Compound; System; Theory; Remark; Result
H-terminated Si(001)-(2×1); "reaction SnCl4(g) + H* → SnCl3* + HCl(g) (exchange with a surface group; the two bonds swap partners) at a surface Si atom, 2.36 nm² simulation cell"; transition-state theory on r²SCAN+rVV10; "not checked against measurements; a higher saddle may lie on the way; other bonds change too"; "common logarithm of the rate constant in s⁻¹ for the adsorbed reactant to cross the barrier at 800 °C 8.2; common logarithm of the rate constant in s⁻¹ for the adsorbed reactant to cross the barrier at 1000 °C 9.0"
hydroxylated (101) surface of α-cristobalite SiO₂, 4.9 OH nm⁻², all single silanols; "reaction O-HfCl3* + H2O + H2O → O-HfCl2(OH)* + HCl + H2O (co-reactant's ligand exchange; following O-H* + HfCl4 → O-HfCl3* + HCl; the grafted Hf is bonded to one O and one OH of the surface), 1.63 nm² simulation cell"; transition-state theory on rev-vdW-DF2//r²SCAN+rVV10; "r2SCAN+rVV10 missed its lab check on barriers; a lower path may exist; the products lie above the transition state; the saddle may be that of another motion"; "common logarithm of the rate constant in s⁻¹ for the adsorbed reactant to cross the barrier at 100 °C -2.1; common logarithm of the rate constant in s⁻¹ for the adsorbed reactant to cross the barrier at 200 °C 1.1; common logarithm of the rate constant in s⁻¹ for the adsorbed reactant to cross the barrier at 300 °C 3.2; common logarithm of the rate constant in s⁻¹ for the adsorbed reactant to cross the barrier at 400 °C 4.6"